Sc on Hf's site next to Ta on Hf's site in monoclinic HfO2 (P21/c) (in its lowest form at each charge) was studied in DD-r2SCAN (remark: not checked against measurements), where its ΔV_rel (q = -1, EF = EV) equals 0.1 Å³ and its relaxation volume at charge -1, Fermi level at the bottom of the conduction band equals -1.1 Å³.

Within PBEsol at r2SCAN's lattice, the boron-boron pair (BBe–BBe) in wurtzite BeO (charge state -2, C1 symmetry) is found to have a minimum B-O bond distance at the defect site of 1.401 Å and a 2nd shortest d(B–O) at the defect of 1.448 Å.

Pt_Ta in a-Ir45Ta55 (mean across local environments, one per site) was studied in DFT-r2SCAN (remark: not checked against measurements; a learned potential made the glass; only 2 sites gave a value), where its E_sub (vs. bulk Pt and bulk Ta) equals -0.46 eV.

Interstitial H (charge +1) in amorphous In-Ga-Zn oxide (In:Ga:Zn = 3:1:1) was studied in DFT-r2SCAN (remark: not checked against measurements; a learned potential made the glass; without the cell's charged background, about 0.2 eV higher per unit of positive charge; with the core hole its sign may differ; some sites aren't minima in HSE06; some sites include a lasting rearrangement of the glass), where its initial-state O 1s binding energy shift (averaged over non-hydroxyl O within 4 Å of the defect, relative to the same atoms in the defect-free structure, mean of 32 sites) equals 0.10 eV, its initial-state O 1s binding energy shift (averaged over non-hydroxyl O within 4 Å of the defect, relative to the same atoms in the defect-free structure, minimum of 32 sites) equals -0.18 eV and its ΔBE(O 1s) (initial state, with defect minus without for the same atoms, mean over non-OH O at r ≤ 4 Å from the defect, max over 32 sites) equals 0.22 eV.

Cl-covered Ru(10-10) at a coverage of 17.4 Cl atoms/nm², starting from the clean surface (0.92 nm² slab cell) was studied in r2SCAN+rVV10 (remark: a rebuilt layer, which a real surface needn't reach; its electronic state is in doubt; r2SCAN+rVV10's magnetism here may be an artefact; this method missed its lab check on level shifts), where its Φ equals 6.51 eV and its change in work function from the unmodified surface equals 1.65 eV.

Within HSE06 on r2SCAN+rVV10 geometries, antiparallel bilayer MgI2 with AbC AcB stacking (site order: bottom to top, uppercase = anion) (remark: not checked against measurements) is found to have a difference in mean electrostatic potential at the atomic sites (upper layer minus lower) of 4.2 mV.

Within RPBE-D3//r2SCAN+rVV10, hexafluorobutadiene adsorbed on GaN(0001), with NH2 on three in four of the top Ga atoms and NH3 on the rest (intact molecule, surface coverage 0.95 nm^-2) (remark: not checked against measurements; the slab has an unscreened polarization field; at best metastable, as a reacted form is lower in r2SCAN+rVV10) is found to have an adsorption energy E_ads (negative = exothermic) of -0.31 eV.

Within RPBE//rev-vdW-DF2, the reaction cyclo[CH2CH2CH2CHCHCH]* → chd* + H* on Al/Ru-terminated RuAl(110) (chd: 1,3-cyclohexadiene) (remark: not checked against measurements) is found to have a ΔEr (each adsorbed species calculated separately) of -0.26 eV.

An O atom (bonded to 1 In, 1 Ga and 2 Zn; 2.77 Å from the defect) at an O vacancy holding one H (charge +1; as H on metal; the missing O was bonded to 3 Ga; nearest metals Ga at 1.8 Å, Ga at 1.8 Å, Ga at 3.3 Å, Ga at 3.4 Å and Ga at 3.4 Å) in amorphous In-Ga-Zn oxide (In:Ga:Zn = 1:3:2) was studied in DFT-r2SCAN (remark: such values missed their lab check; a learned potential made the glass; the sign means little, as η is near 1), where its C_Q(¹⁷O) equals -2.29 MHz and its electric field gradient asymmetry parameter equals 0.90.

Within DFT-r2SCAN, P42/nmc HfO2 containing 3.12 cation% Ca, compensating O vacancies on 1.56% and further uncompensated O vacancies on 3.12% of the O sites (fully relaxed, single Hf31CaO61 SQS) (remark: not checked against measurements; the tetragonal cell is distorted, and is tetragonal only on average) is found to have a shortest edge length of the pseudo-cubic unit cell of 5.068 Å, a second-longest pseudocubic lattice parameter of 5.077 Å and a longest cell edge in the pseudocubic setting of 5.182 Å.

Within rev-vdW-DF2, the NiSi(010) slab with one Nb atom substituted at the Ni site 5.0 Å below its Ni/Si-terminated surface (c > a > b cell setting) (remark: this method missed its lab check on pure metals) is found to have an E_f(Nb_Ni) vs. solid Nb and FM bulk Ni of 1.97 eV.

Within ωB97X-D3(BJ), the gas-phase protolysis Ru(C2H5)Cp(CO)2 + CH3CH2OH → Ru(CH3CH2O)Cp(CO)2 + C2H6 is found to have a ΔS‡(298 K, 1 bar) relative to separated reactants on the singlet surface of -174.5 J/(mol K) and a zero-point energy correction to the activation enthalpy from separated reactants (singlet pathway) of -11.1 kJ mol⁻¹.